Task: estimate the r2SCAN+U result for TlCuF5 [C2/c].
Answer: nearest neighbours (Cu–F) 1.91 Å and nearest neighbours (Tl–F) 2.02 Å

Q: What does r²SCAN give for Hf2CuAl3 [No. 194]?
A: The mean interband ε2 from 800 to 2500 nm is 35.

Task: estimate the r²SCAN result for Ir3Ga7 [Im-3m].
Answer: interband ε2 (0.5 eV) 111, interband ε2 (0.75 eV) 50, interband ε2 (1 eV) 34, interband ε2 (1.25 eV) 19, interband ε2 (1.5 eV) 14 and interband ε2 (2 eV) 7.1

Task: estimate the r2SCAN+rVV10 result for ScH2Cl3 [P63/mmc].
Answer: electron mass (in the ab plane) 3.4 m_e and electron mass (along c) 0.62 m_e